First-principles data

MgZrIrIn (space group F-43m)
functional: DFT-LDA
static dielectric constant: 35.7

TiSiC2 (space group R3m), +2% biaxial strain parallel to (0001)
functional: r2SCAN+D3(BJ)
static dielectric constant: 18.2

MgY4Se7 (space group Cm), +2% axial strain in the [010] direction
functional: DFT (PBEsol)
remark: doubtful
static dielectric constant: 20.8

In2AlGaSe6 (space group P1), external pressure of 8 GPa
functional: r2SCAN meta-GGA
static dielectric constant: 10.8